DFT results

An O vacancy (charge +1; the missing O was bonded to 1 Ga and 2 Zn; nearest metals Ga at 1.6 Å, Zn at 2.0 Å, Zn at 2.4 Å, Ga at 2.7 Å and Ga at 2.7 Å) in amorphous InGaZnO4 (cooled at 270 K/ps) was studied in DFT (r2SCAN) (remark: not checked against measurements; a learned potential made the glass; this form is never the stable one in HSE06), where its square root of the second central moment of the full EPR spectrum due to In, Ga and H hyperfine interactions equals 79.3 mT, its standard deviation of the complete electron paramagnetic resonance line shape from hyperfine coupling to all indium, gallium and hydrogen nuclei but the single largest contributor equals 12.0 mT and its spin delocalization (participation ratio, fraction of the ~170-atom cell) equals 0.039.